amorphous In-Ga-Zn oxide (In:Ga:Zn = 1:3:6), In atom (bonded to 5 O; 3.33 Å from the defect) (the higher in coupling of 2 such) at an O vacancy holding one H (charge -1; as H on metal; the missing O was bonded to 2 In, 1 Ga and 1 Zn; nearest metals In at 2.0 Å, Zn at 2.0 Å, Ga at 2.5 Å, In at 2.6 Å and Zn at 3.1 Å) by DFT (r2SCAN) (remark: such values missed their lab check, which had only other elements; a learned potential made the glass; the structure isn't a minimum in HSE06; metals trap two of the electrons, and in HSE06 such forms are almost never as stable as charge +1; includes a lasting rearrangement of the glass) -> ¹¹⁵In C_Q 229 MHz, asymmetry parameter η of the electric field gradient tensor 0.47
Al(CH3CH(CH3)O)(N(CH3)2)2 adsorbed on Al-terminated γ-TiAl(110) by detailed balance with unit sticking on optB88-vdW//rev-vdW-DF2 (remark: the same calculation in rev-vdW-DF2 missed its lab check on binding energies) -> log10(k_des/s⁻¹) at 200 °C -11.3, log10(k_des/s⁻¹) at 300 °C -5.6, log10(k_des/s⁻¹) at 400 °C -1.6
substrate-free cubic CeO2 film (Fm-3m fluorite phase, (100) orientation, 6 cation layers), with 3 H2O taken up on each face per 29 Å² cell by one-shot HSE06 on r2SCAN+rVV10 orbitals and geometries (remark: not checked against measurements; some molecules are loosely bound and turn easily; sensitive to the arrangement of H) -> ionisation energy change ΔIE from the bare film (bulk band-edge reference, two-face average) -0.71 eV
low quartz (SiO2), substitutional Al impurity at the Si site complexed with a substitutional C impurity at the Si site, charge -1, C1 symmetry, local vibrational mode: the 2nd highest of 5, in a phonon gap by DFT (r2SCAN) -> fractional contribution to the kinetic energy of the mode from one oxygen atom located 1.43 Å from the defect carbon 0.33, KE(defect C)/KE(mode) 0.23, fractional contribution to the kinetic energy of the mode from one oxygen atom located 1.41 Å from the defect carbon 0.14, fractional contribution of a nearby silicon atom to the kinetic energy of the mode (greater of 2 such contributions) 0.12, fraction of the mode's kinetic energy on a nearby Si atom (smaller contribution of 2 such atoms) 0.03, vibration angle of the defect's C atom with respect to the c-axis 59 degrees
B-substituted wurtzite AlN (25% cation-site substitution), stress-free, one quasi-random Al36B12N48 cell, uniform polarization reversal through the layered hexagonal structure by DFT (r2SCAN) -> half the switched polarization along c 144.8 μC cm⁻²
gaseous tetramethoxohafnium (Hf(OMe)4), Hf atom (bonded to 4 O), isolated molecule by r2SCAN+rVV10 -> r(Hf-O) 1.92 Å
SiF3N(CH3)2 adsorbed on Si-terminated MnP-type RhSi(011) (axes b < a < c) by rev-vdW-DF2 (remark: this method missed its lab check) -> adsorption energy E_ads (negative = bound) -0.89 eV, E_f vs. CH4(g), NH3(g), SiH4(g), HF(g) and H2(g) -3.46 eV
the hcp Ru(0001) / Pnma Rh2Si(010) junction, listed from the bottom up, matched at 12:2 surface cells, strained by up to 2.4%, each crystal's close-packed rows turned from the last one's by 3° by LAK + Landauer transport (remark: the same calculation in r2SCAN missed its lab check on sharp joins of pure metals; an idealized interface) -> resistance-area product 2.02 fΩ m², mean electron reflectance for upward incidence from the lower Ru 82.2 %, R̄ (incident from the upper Rh2Si) 37.9 %, area-normalised Landauer conductance, G/A 0.2969 ×10¹⁵ S/m²
aqueous oxidation of the Si-Si bond of Si(SiH3)F2-SiH3 (a cluster model of silicon) by H2O2 with H3O⁺, 3 further explicit waters, etchant at 1 mol/L, its parts already together, multistep oxidation by B3LYP-D4/C-PCM (remark: this method missed its lab check) -> ΔG at 25 °C from the lower to the upper of the two points defining the ωB97M-V barrier 75.5 kJ mol⁻¹
reaction in which HF2⁻ cleaves the Ti–N bond of Ti(OH)3-NH2, a model fragment of an oxidised titanium nitride surface, in an aqueous medium, 3 further explicit waters, etchant at 1 mol/L, a path on which the metal first binds the new group by ωB97M-V/SMD//B3LYP-D4 (remark: this method missed its lab check; includes the metal's uptake of water; the metal may hold too few waters) -> electronic energy of the reactant complex relative to the isolated reactants -75.1 kJ mol⁻¹, electronic energy of the Ti–F bond-forming first transition state with respect to the separated reactants -61.0 kJ mol⁻¹, relative electronic energy of IM1 with the bond uncleaved and a new non-water group on the metal center (separated reactants as zero) -115.9 kJ mol⁻¹, ΔEel(TS2, Ti–F formation) vs. separated reactants -93.6 kJ mol⁻¹, electronic energy of the second reaction intermediate referenced to the free reactants (before bond cleavage, metal bearing a new non-water ligand) -144.4 kJ mol⁻¹, third-step (Ti–N bond scission) transition-state electronic energy relative to the reactants at infinite separation -108.2 kJ mol⁻¹
freestanding 6-cation-layer (001) slab cleaved from bulk C2/m β-Ga2O3, indexed on a 12.2 × 3.0 × 5.8 Å cell, 2×1 cell, with 2 NH3 taken up on each face per 37 Å² cell by LDA on r2SCAN+rVV10 geometries (remark: not checked against measurements; sensitive to the arrangement of H) -> vacuum-level difference ΔE_vac between the two sides (absolute value) 0.42 eV
Si(100)-(2×1) with H-Si-Si-H surface dimers (one H per dimer atom), reaction AcOH → C2H4O2* (in which the surface's Si-Si bond parts; AcOH = acetic acid), 1.18 nm² cell, gas at 10 Pa by transition-state theory on HSE06-D3(BJ)//r2SCAN+rVV10 (remark: r2SCAN+rVV10 missed its lab check on sticking probabilities; with estimated vibrations) -> log10 k_fwd (k_fwd in s⁻¹, adsorbed reactant) at 250 °C -3.0
single Cs adatom on a free-standing pristine 1H-WSe2 monolayer, where it lands by r2SCAN+rVV10 (remark: this method missed its lab check) -> out-of-plane distance from the center plane of the sheet 4.58 Å
hydroxylated monoclinic ZrO2(-111), with 4.5 bridging OH per nm², carrying the product of Mo(CO)6 → Mo(CO)5* + CO, reaction Mo(CO)5* + H2 → Mo(CO)5(H2) (which leaves the surface), 1.33 nm² cell, gas at 10 Pa by transition-state theory on rev-vdW-DF2//r2SCAN+rVV10 (remark: not checked against measurements) -> log10 of the net rate per site in s⁻¹ at 150 °C, ignoring competing reactions -6.8, log10 of the net rate per site in s⁻¹ at 250 °C, ignoring competing reactions -4.9, log10 of the net rate per site in s⁻¹ at 350 °C, ignoring competing reactions -3.6, log10 of the net rate per site in s⁻¹ at 450 °C, ignoring competing reactions -2.6
polar Pca2₁ Hf0.5Zr0.5O2 containing Mg on 3.12% of cation sites together with compensating O-site vacancies on 1.56% of O sites, (001) film at -2% biaxial strain, one quasi-random Zr16Hf15MgO63 cell, uniform polarization reversal through the tetragonal structure by DFT-LDA (remark: not checked against measurements) -> polarization reversal barrier 42.1 meV per formula unit, ΔE between final and initial polarization states, E_final − E_initial, with dopants kept on their original sites 11.9 meV per formula unit, half the switched polarization along c 56.8 μC cm⁻²
Al4Ca (space group I4/mmm, no. 139), vacancy-mediated Al self-diffusion jump, 2.55 Å jump with fractional vector 0, 0, 0.23, from the 4e Al site to an equivalent one by DFT (r2SCAN) (remark: not checked against measurements) -> migration barrier 0.33 eV
amorphous phase of In-Ga-Zn-O with 1:3:2 cation stoichiometry, O atom (bonded to 1 In and 3 Zn; 3.31 Å from the defect) at an O vacancy (charge 0; the missing O was bonded to 2 In, 1 Ga and 1 Zn; nearest metals In at 1.4 Å, Ga at 1.6 Å, In at 2.5 Å, Zn at 2.6 Å and Ga at 3.7 Å) by DFT (r2SCAN) (remark: such values missed their lab check; a learned potential made the glass) -> ¹⁷O NMR quadrupolar coupling parameter C_Q -2.97 MHz, asymmetry parameter η of the electric field gradient tensor 0.33
nitrogen adatom on copper (111) by DFT (PBEsol) (remark: not checked against measurements) -> adatom binding energy relative to the free atom (negative = bound) -4.120 eV
amorphous phase of In-Ga-Zn-O with 1:1:4 cation stoichiometry, In atom (with a share of the trapped electrons; neighbours O at 2.17, 2.19, 2.20 and 2.42 Å; nearest metal Ga at 3.16 Å; 1.92 Å from the defect) at an O vacancy (charge 0; the missing O was bonded to 1 In, 1 Ga and 1 Zn; nearest metals In at 1.9 Å, Zn at 2.0 Å, Ga at 2.0 Å, Zn at 3.2 Å and Zn at 3.3 Å) by DFT (r2SCAN) (remark: not checked against measurements; a learned potential made the glass; it may ionize in a larger cell; with the core hole its sign may differ) -> initial-state In 1s core-level binding energy shift relative to the In average in the defect-free film 0.13 eV, initial-state In 1s core-level binding energy shift relative to the same atom in the defect-free structure 0.10 eV
defect complex V_O + 2 H near the heterointerface of an amorphous Al2O3 film on amorphous InGaZnO4, 0.2 Å into the amorphous InGaZnO4 from interface 1 by hybrid DFT (HSE06) (remark: one site in one model) -> net spin moment, q = +2 0.00 μ_B
gaseous InCl2, name: indium dichloride by ωB97M-V//ωB97X-D3(BJ) (remark: not checked against measurements) -> IP_vert 9.12 eV, AIE 8.09 eV, vertical electron affinity 2.70 eV, adiabatic electron affinity Eea 3.31 eV, VDE (anion) 3.74 eV
amorphous carbon-doped silicon oxide (SiCOH) with a methyl/Si molar ratio of unity (represented by Si22C22O33H66), one HCl molecule by transition-state theory on r2SCAN on r2SCAN+rVV10 geometries (remark: not checked against measurements; the glass is a bond-switching model; uncertain by an order of magnitude or more; a real film may be far more permeable; in some cells a lower path may be missing, or the top is approximate, as no saddle converged, or one of the path's saddles is unconfirmed, so the barrier may be too low) -> dilute-gas permeability at 200 °C (log10 of the value in mol/(m s Pa), median of 5 cells) -18.2, dilute-gas permeability at 400 °C (log10 of the value in mol/(m s Pa), median of 5 cells) -17.2
clean cobalt (0001) surface, reaction C4H9S* → C4H9* + S* at a full inhibitor layer of butanethiol (bound by BuSH → C4H9S* + ½ H2; 6.1 per nm²), 1.47 nm² cell by transition-state theory on optB88-vdW//r2SCAN+rVV10 (remark: r2SCAN+rVV10 missed its lab check on layers' densities and losses; other bonds change too; the product can fall back, so it assumes a further step that takes 1 s; the products may lie far above their lowest places) -> log10 of the net rate per site in s⁻¹ at 150 °C, ignoring competing reactions -9.9, log10 of the net rate per site in s⁻¹ at 250 °C, ignoring competing reactions -8.0, log10 of the net rate per site in s⁻¹ at 350 °C, ignoring competing reactions -6.7, log10 of the net rate per site in s⁻¹ at 450 °C, ignoring competing reactions -5.8
4H-SiC, substitutional Mg impurity at the Si site complexed with a vacant C site, 4H polytype, charge -1, spin 1/2, on the hexagonal site of C and the quasi-cubic site of Si, about Cs symmetry, nucleus: Si with 4 C at 1.88 to 1.89 Å, 3.03 Å from the atom with the most spin, mean of 2 alike by hybrid DFT (HSE06) -> net unpaired spin inside the atomic Voronoi polyhedron 0.016 electrons, s-orbital spin population in the atom's PAW sphere 0.003 electrons, PAW-sphere p spin population of the atom 0.005 electrons, Nd↑ − Nd↓ in the atom's PAW sphere 0.003 electrons